Calculated properties

GGA-PBEsol predicts that Sn8AuSb (C222) (biaxially strained by +0.75% in the (001) plane) has a theoretical VBM–CBM gap of 0.00 eV.

rSCAN predicts that cesium aluminum hydride (I-4m2) has a theoretical VBM–CBM gap of 4.97 eV.

In experiments on unstrained BN (hexagonal, P63/mmc), the band gap is 6.4 eV (approximate). GW (G0W0 from PBEsol) gives w-boron nitride (under uniaxial strain of +2.4% in the [1-100] direction) a theoretical VBM–CBM gap of 6.72 eV.

HSE06@PBE gives ZnCd2MgSe4 (I-4) (biaxially strained by +2.4% in the (001) plane) a theoretical VBM–CBM gap of 1.78 eV.